Simulation summary

Task: estimate the DFT-HSE06 result for defect complex of an oxygen vacancy and an added sulfur atom near the a-SiO₂/a-InGaZnO₄ heterointerface (model 2) (within non-crystalline InGaZnO₄, 6.6 Å from interface no. 1) (remark: one site in one model).
Answer: spin-only total magnetic moment of the supercell, charge state +1 1 μ_B, closest-neighbor bond length of the S atom, to Ga, charge state +1 2.3 Å, Q(S) from IAO analysis, charge state +1 -0.13 e and largest local magnetic moment by Hirshfeld analysis, on O, charge state +1 0.43 μ_B

Task: estimate the DFT-HSE06 result for Se vacancy filled by OH in a freestanding 2H-MoSe₂ monolayer (remark: the spin is unsure; such sites, shapes and spins missed their lab check).
Answer: total spin magnetization for charge state -1 2 μ_B

Task: estimate the DFT-HSE06 result for an O vacancy next to 2 substitutional N on 2 neighboring O sites, near the interface of amorphous HfO₂ on amorphous In₂O₃ (within non-crystalline HfO₂, 0.0 Å from interface no. 1) (remark: one site in one model; the defect moves or rebonds away from this site).
Answer: spin-only total magnetic moment of the supercell, charge state +3 1 μ_B and largest local magnetic moment by Hirshfeld analysis, on N, charge state +3 0.45 μ_B

Q: What does DFT-HSE06 give for H interstitial near the amorphous Al₂O₃/amorphous In₃GaZn₂O₈ interface (within amorphous Al₂O₃, 3.2 Å off interface 1, attached to 1 O in charge state q = +1, to 3 Al in charge state q = -1) (remark: one site in one model)?
A: The spin-only total magnetic moment of the supercell, charge state +1 is 0.00 μ_B, the closest-neighbor bond length of the H atom, to O, charge state +1 is 0.970 Å and the Q(H) from IAO analysis, charge state +1 is 0.41 e.

Q: What does DFT-HSE06 give for an O vacancy near the interface in HfO₂/SiO₂/Si(001) (site bound to 2 Si in amorphous SiO₂, 2.2 Å from interface 1, where SiO₂ meets the upper (001) face of silicon) (remark: one site in one model)?
A: The spin-only total magnetic moment of the supercell, charge state +2 is 0.00 μ_B and the d(Si–Si), shortest across the vacancy in the +2 charge state is 4.00 Å.

Q: What does DFT-HSE06 give for Ge on S's site in free-standing monolayer 2H-MoS2 (remark: such sites, shapes and spins missed their lab check)?
A: The total spin magnetization for charge state -1 is 1 μ_B, the nearest-neighbor distance of the Ge atom (to Mo) in the -1 charge state is 2.52 Å, the q_Bader(Ge), charge state -1 is 0.10 e, the total spin magnetization for charge state -2 is 0.0 μ_B, the nearest-neighbor distance of the Ge atom (to Mo) in the -2 charge state is 2.65 Å and the q_Bader(Ge), charge state -2 is 0.05 e.

Q: What does DFT-HSE06 give for Cu substitutional at the S site of freestanding single-layer 2H-WS₂ (remark: such sites, shapes and spins missed their lab check)?
A: The total spin magnetization for charge state +1 is 0.0 μ_B, the nearest-neighbor distance of the Cu atom (to W) in the +1 charge state is 2.66 Å, the q_Bader(Cu), charge state +1 is 0.16 e, the total spin magnetization for charge state 0 is 1 μ_B, the nearest-neighbor distance of the Cu atom (to W) in the 0 charge state is 2.63 Å and the q_Bader(Cu), charge state 0 is 0.13 e.

Task: estimate the DFT-HSE06 result for interstitial hydrogen near the Si(001)/SiO₂ interface (model 3) (z = 0.5 Å into a-SiO₂ (z = 0 at interface 1), nearest bonded atoms 1 Si at q = +1 and 1 Si at q = -1) (remark: one site in one model).
Answer: spin-only total magnetic moment of the supercell, charge state +1 0.00 μ_B, closest-neighbor bond length of the H atom, to Si, charge state +1 1.465 Å and Q(H) from IAO analysis, charge state +1 -0.10 e